Simulation summary

We ran r2SCAN (VASP, free layers: 2, layers: 4) on atomic oxygen on the Co monolayer supported on Cu/Ni(111) at a strain of -2% and found that its O adsorption energy at 1/4 ML is -2.69 eV and its change in work function at 1/4 ML is 0.39 eV.
When O_ads on Pt(111) covered with one monolayer of Pd is calculated with BEEF-vdW (VASP, free layers: 2, k points: 12, layers: 4), the O adsorption energy at 1/4 ML is -1.06 eV, the O adsorption energy from 1/4 to 1/2 ML is -0.5 eV and the O adsorption energy from 1/2 to 1 ML is 0.68 eV.
When O_ads on Ir(111) covered with one monolayer of Os is calculated with the mean of r2SCAN and BEEF-vdW, the O adsorption energy at 1/4 ML is -2.52 eV, the change in work function at 1/4 ML is -0.01 eV and the energy of swapping the top two layers under oxygen is 0.047 eV/atom.
When O adsorbed on monolayer Ni on Cu(111) under -1% strain is calculated with BEEF-vdW (Quantum ESPRESSO, free layers: 2, k points: 12, layers: 4, smearing ev: 0.1), the O adsorption energy at 1/4 ML is -2.44 eV.
We ran BEEF-vdW (VASP) on O adsorbed on monolayer Co on Ni(111) under +1% strain and found that its O adsorption energy at 1/4 ML is -2.52 eV.
When oxygen on a monolayer of Pt on Cu on Pt(111) is calculated with BEEF-vdW (VASP, free layers: 2, k points: 12, layers: 4), the O adsorption energy at 1/4 ML is -0.72 eV.
We ran the mean of r2SCAN and BEEF-vdW on oxygen on a monolayer of Co on Tc(0001) and found that its O adsorption energy at 1/4 ML is -2.66 eV, its upright O vibration at 1/4 ML is 406 cm⁻¹ and its energy of swapping the top two layers under oxygen is -0.15 eV/atom.
When oxygen on Zr(0001) at +1% strain is calculated with the mean of r2SCAN and BEEF-vdW, the O adsorption energy at 1/4 ML is -6.08 eV, the change in work function at 1/4 ML is -0.18 eV and the energy of swapping the top two layers under oxygen is 0.00 eV/atom.
We ran the mean of r2SCAN and BEEF-vdW on oxygen on Co(0001) at +3% strain and found that its O adsorption energy at 1/4 ML is -2.72 eV, its O adsorption energy from 1/4 to 1/2 ML is -1.93 eV, its O adsorption energy from 1/2 to 1 ML is -1.11 eV, its change in work function at 1/4 ML is 0.60 eV, its upright O vibration at 1/4 ML is 470 cm⁻¹ and its energy of swapping the top two layers under oxygen is 0.00 eV/atom.
We ran the mean of r2SCAN and BEEF-vdW on O adsorbed on monolayer W on Ru(0001) under +1% strain and found that its O adsorption energy at 1/4 ML is -4.26 eV, its change in work function at 1/4 ML is -0.12 eV and its energy of swapping the top two layers under oxygen is 0.41 eV/atom.
When O adsorbed on monolayer Rh on Ir(111) under +3% strain is calculated with HSE06 (our DFT code, free layers: 2, k points: 12, layers: 4), the O adsorption energy at 1/4 ML is -2.21 eV and the change in work function at 1/4 ML is 0.61 eV.
When oxygen on a monolayer of Pd on Rh on Ru(0001) is calculated with BEEF-vdW (VASP, free layers: 2, layers: 4), the O adsorption energy at 1/4 ML is -0.65 eV and the change in work function at 1/4 ML is 0.90 eV.